DFT (r2SCAN) predicts that cubic NbNi₄Co (F4̄3m) has a bulk modulus B of 222 GPa.